Computed values

W₃S₇O₂ [Cmmm, #65] | PET-MAD-S 1.6 (machine-learned potential) | elastic Debye temperature 407.0 K